First-principles data

The reaction GeCl4(g) → GeCl3* + Cl* (dissociative adsorption; GeCl3 goes to the Ge atom and Cl to the Si atom) at the two atoms of one dimer (bare Si and bare Ge) on otherwise hydrogen-terminated Si(001) 2x1 surface (2.36 nm² slab cell) was studied in r²SCAN+rVV10, where its transition-state interatomic distance of the Ge–Ge bond made in the reaction equals 3.57 Å, its R(Cl-Si) in the transition-state geometry, new bond equals 2.43 Å, its transition-state interatomic distance of the Ge–Cl bond broken in the reaction equals 2.25 Å and its lower bound on the imaginary vibrational wavenumber of the transition state equals 91 1/cm.